{"compound": "Pca2₁ Hf0.5Zr0.5O2 with 6.25% Be on cation sites, compensated by vacancies on 3.12% of O sites", "system": "stress-free, one quasi-random Hf15Zr15Be2O62 cell", "method": "r²SCAN+rVV10", "effective coordination number (ECN) of O": 3.1, "average length of bonds to O [Å]": 2.077}
{"compound": "Si", "system": "substitutional antimony dopant (Sb_Si), in its lowest form at each charge", "method": "hybrid DFT (HSE06)", "trace of the relaxation volume tensor for q = +1, EF at the VBM [Å³]": 11.7, "relaxation volume for q = +1, EF at the CBM [Å³]": 8.8, "∂E^f/∂ε_biax, (001) plane, tensile ε > 0, q = +1, EF = VBM [meV/%]": -90, "slope of defect formation energy vs. tensile strain, uniaxial stress along [110], charge +1, Fermi level at the valence band edge [meV/%]": -42}
{"compound": "the fcc Cu(111) / Sc-terminated C15 Al2Sc(111) junction", "system": "listed from the bottom up, matched at 4:1 surface cells, strained by up to 2.8%, close-packed rows parallel", "method": "DFT (PBEsol)", "remark": "the same calculation in r2SCAN missed its lab check; an idealized interface", "interfacial work of adhesion, Al2Sc overlayer on Cu [J m-2]": 3.15}
{"compound": "amorphous In-Ga mixed oxide with a molar In-to-Ga ratio of 1:5", "system": "O atom (bonded to 3 Ga; 2.89 Å from the defect) at interstitial H (charge -1; as a hydroxyl; nearest metals Ga at 2.5 Å, Ga at 2.5 Å, Ga at 2.7 Å, Ga at 3.0 Å and Ga at 3.1 Å)", "method": "DFT (r2SCAN)", "remark": "not checked against measurements; a learned potential made the glass; metals trap two of the electrons, and in HSE06 such forms are almost never as stable as charge +1; includes a lasting rearrangement of the glass; without the cell's charged background, about 0.2 eV higher per unit of positive charge; with the core hole its sign may differ", "O 1s XPS binding energy shift (initial-state approximation) referenced to the mean of all O sites in the defect-free film [eV]": 0.00, "O 1s BE shift (initial state only, same atom, defective minus pristine) [eV]": -0.03}